bixbyite In2O3 (space group Ia-3), (Mg_In–Mg_In) defect complex, charge -1, spin 1/2, on the In site with 6 O at a mean 2.18 Å and the In site with 6 O at a mean 2.19 Å, about C1 symmetry, nucleus: In with 6 O at 2.14 to 2.24 Å, 4.69 Å from the atom with the most spin by HSE06 (remark: this charge is never the stable one; the isotropic part lacks core polarization) → isotropic ¹¹⁵In hyperfine coupling a -36.3 MHz, axial ¹¹⁵In hyperfine coupling b (A∥ = a + 2b) 2.17 MHz